RPBE//r2SCAN+rVV10 predicts that the etch step (*Si)2(*SiCl)GeCl + Cl(g) → (*Si)(*SiCl)GeCl2 + *Si• (Cl• breaking the Ge-Si back bond, from the Ge side) on Si₀.₅Ge₀.₅(100) 2×1 with a single Cl bonded to each dimer atom (initial Ge site coordination: 1 Cl at 2.16 Å + 3 Si at 2.40/2.41/2.46 Å, A_cell = 1.22 nm²) (remark: not checked against measurements; one random arrangement of the alloy; without the halogen atom's spin-orbit coupling) has an adsorption energy before reaction (negative if bound) of -0.11 eV.
r2SCAN+rVV10 gives the etch step (*O)SiF3 + F(g) → *O• + SiF4(g) (F• breaking the last Si-O back bond, from the Si side; once the site has reacted with 2 HF) on amorphous SiO₂ with 4.1×10¹⁴ F atoms/cm² (initial bond lengths at one Si site: Si–F 1.56, 1.57, 1.57 Å, Si–O 1.60 Å, cell area 1.45 nm²) (remark: not checked against measurements; one patch of a glass that a learned potential made; one site of one small amorphous model; the surface is metastable, as it has a lower form) an adsorption energy before reaction (negative if bound) of -0.13 eV, an overall reaction energy, separated reactants to separated products of -0.51 eV, a reaction energy before product desorption, relative to the separated reactants of -1.01 eV and an energy of the desorbed gaseous product relative to its adsorbed state of 0.51 eV.